Simulation summary

| compound | symmetry | functional | cell volume per atom [Å³/atom] |
|---|---|---|---|
| YCuF6 | R-3 | DFT-r2SCAN | 13.5 |